Computed values

[optPBE-vdW] Co3Ru3Ge2Si (P-62m): density of states within about 0.4 eV of the Fermi level = 1.168 states/eV per atom, spin polarisation near the Fermi level = -45.78 %, largest spin moment on one atom = 1.430 μB
[r²SCAN] TiCu7Al5 (C2), Si at the Al position (next to 6 Cu), 1 in 10: density of states within about 0.4 eV of the Fermi level = 0.332 states/eV per atom
[HSE] Sr4PSe2 (P2_1/m), C at the P position, 1 in 4: density of states within about 0.4 eV of the Fermi level = 0.314 states/eV per atom
[rSCAN] Pd2Al (Pnma): density of states within about 0.4 eV of the Fermi level = 0.354 states/eV per atom
[r²SCAN] Co6GaAl5 (Cmmm) (remark: doubtful: the average over energy may be far from the value at the Fermi level itself, and can even change the other way): density of states within about 0.4 eV of the Fermi level = 0.479 states/eV per atom
[r²SCAN] V7Ge (Pm-3): density of states within about 0.4 eV of the Fermi level = 0.978 states/eV per atom
[r²SCAN] ScCoPdZn (F-43m), neutral Sc vacancy, 32-atom cell: density of states within about 0.4 eV of the Fermi level = 0.501 states/eV per atom
[BLYP] lautite (CuAsS) (Pnma), Pb at the As position, 1 in 16: density of states within about 0.4 eV of the Fermi level = 0.150 states/eV per atom
[HSEsol] infinite-layer CaCuO2: density of states within about 0.4 eV of the Fermi level = 0.132 states/eV per atom
[r²SCAN] FeIr3 (Pm-3m), Cu at the Fe position, 1 in 8: density of states within about 0.4 eV of the Fermi level = 0.936 states/eV per atom, spin polarisation near the Fermi level = 17.14 %, net spin moment of the cell = 25.97 μB, largest spin moment on one atom = 3.269 μB
[r²SCAN+SOC] Cu9Zn2Ge (P4/mmm), neutral Ge-on-Cu antisite (site 3 of 4), 48-atom cell: density of states within about 0.4 eV of the Fermi level = 0.269 states/eV per atom
[r²SCAN] ZrAuGa (P3m1), neutral Au-on-Zr antisite defect, 54-atom cell: density of states within about 0.4 eV of the Fermi level = 0.333 states/eV per atom
[HSE12] Sr7CaSb2As2 (Immm), close pair: density of states within about 0.4 eV of the Fermi level = 0.384 states/eV per atom
[SOGGA] EuCd2Sb2 (P-3m1), neutral native Cd interstitial, 30-atom cell: density of states within about 0.4 eV of the Fermi level = 0.994 states/eV per atom, spin polarisation near the Fermi level = 85.00 %, net spin moment of the cell = 42.15 μB, largest spin moment on one atom = 6.615 μB
[OFR2] Hf2TlC MAX phase, S at the C position, 25% S: density of states within about 0.4 eV of the Fermi level = 0.367 states/eV per atom
[r²SCAN-L] V3Pd2 (I4/mmm), W at the vanadium position (13-fold site), 1 in 15: density of states within about 0.4 eV of the Fermi level = 0.888 states/eV per atom
[r²SCAN+SOC] HfTiCu3 (P4/nmm): density of states within about 0.4 eV of the Fermi level = 0.452 states/eV per atom
[HSE] NbMo2Si6 (C222): density of states within about 0.4 eV of the Fermi level = 0.219 states/eV per atom
[rev-vdW-DF2] CsCu4Se3 (P4/mmm), neutral Se vacancy (4-fold site), 32-atom cell: density of states within about 0.4 eV of the Fermi level = 0.401 states/eV per atom
[r²SCAN+SOC] La2Nb2O5S2 (I4/mmm), neutral Nb vacancy, 33-atom cell: density of states within about 0.4 eV of the Fermi level = 0.077 states/eV per atom
[GGA-PBEsol] MgCo (Fd-3m), neutral Mg vacancy, 24-atom cell: density of states within about 0.4 eV of the Fermi level = 1.049 states/eV per atom, spin polarisation near the Fermi level = -45.69 %, largest spin moment on one atom = 1.509 μB
[HISS] Mg3RhPd2Ga3 (P-62m), Cd at the Mg position, 1 in 9: density of states within about 0.4 eV of the Fermi level = 0.308 states/eV per atom
[r²SCAN-L] Nb3Si2 (P4/mbm), Cd at the Nb position (4-fold site), 1 in 18: density of states within about 0.4 eV of the Fermi level = 0.499 states/eV per atom
[optPBE-vdW] Pt2PdNi6 (P4_2/mnm): density of states within about 0.4 eV of the Fermi level = 1.468 states/eV per atom, spin polarisation near the Fermi level = -50.35 %, largest spin moment on one atom = 0.699 μB
[optB88-vdW] Hf4TaSe5Te5 (P3m1): density of states within about 0.4 eV of the Fermi level = 0.298 states/eV per atom
[GGA-PBEsol] Hf2MnB2 (P4/mbm): density of states within about 0.4 eV of the Fermi level = 0.431 states/eV per atom
[TM] ordered RuGe0.5Sn0.5 (P4/mmm), neutral Sn-on-Ge antisite defect, 32-atom cell: density of states within about 0.4 eV of the Fermi level = 0.302 states/eV per atom
[HSE] Bi4As3 (R-3m) (remark: doubtful): density of states within about 0.4 eV of the Fermi level = 0.467 states/eV per atom
[rVV10] Mg14NiSn (Amm2): density of states within about 0.4 eV of the Fermi level = 0.413 states/eV per atom
[vdW-DF3-opt2] Pt3NiSe8 (R-3m), Au substituting for Pt, 1 in 12: density of states within about 0.4 eV of the Fermi level = 0.325 states/eV per atom
[GGA-PBEsol] Rh4CuAl3 (R-3m), neutral Al vacancy (8-fold site), 32-atom cell: density of states within about 0.4 eV of the Fermi level = 0.503 states/eV per atom
[GGA-PBEsol] Au2AgAl (P4/mmm): density of states within about 0.4 eV of the Fermi level = 0.286 states/eV per atom